formula & space group & functional & formation energy per atom [eV atom⁻¹] & lab value \\
\hline
cubic gallium monophosphide & - & OFR2 & -0.46 & formation enthalpy = -100.4 kJ/mol, or -0.5203 eV/atom (zincblende, 298.15 K) \\
Lu$_{5}$Sn$_{3}$ & P6$_{3}$/mcm, no. 193 & B3LYP & -0.66 & - \\
AlB2-type ZrB2 & P6/mmm & r2SCAN-L & -1.01 & formation enthalpy = -78 kcal/mol, or -1.13 eV/atom (C32, 298 K) \\
Re4Si7 & Cm & LDA & -0.49 & - \\
CsHoZnTe$_{3}$ & Cmcm, no. 63 & MS2 & -1.12 & - \\
La$_{3}$CuO$_{2}$S$_{3}$ & Pnma, no. 62 & BEEF-vdW & -2.46 & - \\
rutile chromium(IV) oxide & - & optB86b-vdW & -2.09 & formation enthalpy = -582.8 kJ/mol, or -2.013 eV/atom (298 K) \\
Li2In2SiSe6 & Cc & revPBE+D3 & -0.74 & - \\